| Crystal | Space group | Theory | Calculated DD-RSH-CAM minimum direct gap minus fundamental gap [eV] |
|---|---|---|---|
| monoclinic yttrium carbodiimide | C2/m, monoclinic | DD-RSH-CAM with spin-orbit coupling | 0.22 |
| monoclinic NaBTeO5 | C2/c, monoclinic | DD-RSH-CAM with spin-orbit coupling | 0.00 |
| monoclinic vanadium pentoxide | C2/m, monoclinic | DD-RSH-CAM | 0.17 |
| cubic MgZn3Se4 | P-43m, cubic | DD-RSH-CAM with spin-orbit coupling | 0.00 |
| trigonal molybdenum sulfide selenide | P-3m1, trigonal | DD-RSH-CAM with spin-orbit coupling | 0.60 |
| tetragonal La2Pt2O5 | P4_2/m, tetragonal | DD-RSH-CAM with spin-orbit coupling | 0.00 |
| tetragonal WTeF4 | I4mm, tetragonal | DD-RSH-CAM with spin-orbit coupling | 0.13 |
| tetragonal CaHgF4 | P4/mmm, tetragonal | DD-RSH-CAM with spin-orbit coupling | 0.00 |
| chalcopyrite BeSiAs2 | I-42d | DD-RSH-CAM with spin-orbit coupling | 0.02 |
| Li3TlF6 | P21/c | DD-RSH-CAM with spin-orbit coupling | 0.00 |
| monoclinic GeSiB5 | C2, monoclinic | DD-RSH-CAM with spin-orbit coupling | 0.67 |
| orthorhombic TlGaO3 | Pnma, orthorhombic | DD-RSH-CAM with spin-orbit coupling | 0.00 |
| B6O3N4 | P-62m | DD-RSH-CAM | 0.03 |
| Cd3I5 | C2/m | DD-RSH-CAM with spin-orbit coupling | 0.11 |
| monoclinic In2AlAs3 | Cc, monoclinic | DD-RSH-CAM with spin-orbit coupling | 0.00 |
| Rb2ZnSiH6 | R-3m | DD-RSH-CAM with spin-orbit coupling | 0.13 |
| rhombohedral CaHgO2 | R-3m, rhombohedral | DD-RSH-CAM with spin-orbit coupling | 0.44 |
| Mg18GeSe6S13 | R-3 | DD-RSH-CAM with spin-orbit coupling | 0.41 |
| orthorhombic gallium(III) sulfide | Cmc2_1, orthorhombic | DD-RSH-CAM with spin-orbit coupling | 0.00 |
| orthorhombic beryllium silicon nitride | - | DD-RSH-CAM | 0.17 |
| tetragonal BaCaBe4N4 | P4/nbm, tetragonal | DD-RSH-CAM with spin-orbit coupling | 0.03 |
| YSbO3 | P21/c | DD-RSH-CAM with spin-orbit coupling | 0.07 |
| K2PdTe2 | Immm | DD-RSH-CAM with spin-orbit coupling | 1.17 |
| tetragonal CuAlSi2As4 | I-4, tetragonal | DD-RSH-CAM with spin-orbit coupling | 0.00 |
| trigonal ZnBe3Te4 | P3m1, trigonal | DD-RSH-CAM with spin-orbit coupling | 0.44 |
| orthorhombic NaTlTa2O7 | Imma, orthorhombic | DD-RSH-CAM with spin-orbit coupling | 0.27 |
| LiTlZn2O4 | Pmn21 | DD-RSH-CAM with spin-orbit coupling | 0.00 |
| triclinic NbXeF7 | P-1, triclinic | DD-RSH-CAM with spin-orbit coupling | 0.00 |
| tetragonal BaWS4 | I4_1/a, tetragonal | DD-RSH-CAM with spin-orbit coupling | 0.08 |
| hexagonal Sr3AgAsTe2 | P6_3/mmc, hexagonal | DD-RSH-CAM with spin-orbit coupling | 0.00 |
| delafossite copper aluminum oxide | R-3m, rhombohedral | DD-RSH-CAM with spin-orbit coupling | 0.89 |
| orthorhombic BiAlO3 | Pmc2_1, orthorhombic | DD-RSH-CAM with spin-orbit coupling | 0.41 |